DFT results

With r²SCAN+rVV10, we obtain for the RP-type layered perovskite Sr$_{2}$TiO$_{4}$ (pseudomorphic (001) layer, equibiaxial strain -2%, crystal symmetry I4/mmm) (remark: not checked against measurements) a strain energy relative to the stress-free cell of 73.0 meV per formula unit and a mean in-plane stress (positive if tensile) of -6.5 GPa.

Calculations on rutile-phase TiO$_{2}$ ((110) film at -1% biaxial strain, space group Cmmm) with LDA (remark: not checked against measurements; its symmetry isn't settled) yield a strain energy relative to the stress-free cell of 12.3 meV per formula unit and a mean in-plane stress (positive if tensile) of -6.9 GPa.

Calculations on oxygen-deficient Al-doped rutile TiO$_{2}$ (2 Ti-site Al and 1 O vacancy in 16 f.u.) (lowest arrangement found, (110) film at 0% biaxial strain, space group Fmm2) with r²SCAN+rVV10 (remark: not checked against measurements; for one orientation of the dopants) yield a strain energy relative to the stress-free cell of 0.0 meV per formula unit and a mean in-plane stress (positive if tensile) of 0.0 GPa.

With r²SCAN+rVV10, we obtain for the perovskite compound LaAlO$_{3}$ (pseudomorphic (001) layer, equibiaxial strain 0%, crystal symmetry C2/c) (remark: not checked against measurements; its symmetry isn't settled) a strain energy relative to the stress-free cell of 0.2 meV per formula unit and a mean in-plane stress (positive if tensile) of 0.1 GPa.

With LDA, we obtain for the RP-type layered perovskite Ba$_{3}$Ti$_{2}$O$_{7}$ ((001) film at 0% biaxial strain, space group Fmm2) (remark: not checked against measurements) a strain energy relative to the stress-free cell of 0.0 meV per formula unit and a mean in-plane stress (positive if tensile) of 0.0 GPa.

Calculations on rutile TiO2 ((101) film strained 50% of the way to the lattice of SnO2, space group P1) with LDA (remark: not checked against measurements; its symmetry isn't settled) yield a strain energy relative to the stress-free cell of 39.4 meV per formula unit, a mean in-plane stress (positive if tensile) of 8.0 GPa, a strain imposed on the film's plane through the basal lattice constant (positive if tensile) of 1.90 % and a strain imposed on the film's plane through lattice constant c (positive if tensile) of 4.67 %.

With r²SCAN+rVV10, we obtain for rutile TiO2 with 2 Al for Ti and 1 O vacancy in 8 formula units (lowest arrangement found, (110) film clamped to the lattice of SnO2, space group P1) (remark: not checked against measurements) a strain energy relative to the stress-free cell of 284.8 meV per formula unit, a mean in-plane stress (positive if tensile) of 15.2 GPa, a strain imposed on the film's plane through the basal lattice constant (positive if tensile) of 4.71 % and a strain imposed on the film's plane through lattice constant c (positive if tensile) of 8.37 %.

Calculations on TiO$_{2}$ in the rutile structure with Ti partially replaced by Al and Ta (1 and 1, respectively, in 8 formula units) (epitaxial (001) film at a biaxial strain of 0%, most stable of the arrangements tested, Cm phase) with PBEsol (remark: not checked against measurements) yield a strain energy relative to the stress-free cell of 0.0 meV per formula unit and a mean in-plane stress (positive if tensile) of 0.0 GPa.

With PBEsol, we obtain for oxygen-deficient Al-doped rutile TiO$_{2}$ (2 Ti-site Al and 1 O vacancy in 8 f.u.) (epitaxial (101) film at a biaxial strain of 0%, most stable of the arrangements tested, Cm phase) (remark: not checked against measurements) a strain energy relative to the stress-free cell of 0.0 meV per formula unit and a mean in-plane stress (positive if tensile) of 0.0 GPa.

Calculations on the perovskite compound LaLuO$_{3}$ (pseudomorphic (001) layer, equibiaxial strain -3%, crystal symmetry P21/m) with r²SCAN+rVV10 (remark: not checked against measurements) yield a strain energy relative to the stress-free cell of 118.8 meV per formula unit and a mean in-plane stress (positive if tensile) of -8.9 GPa.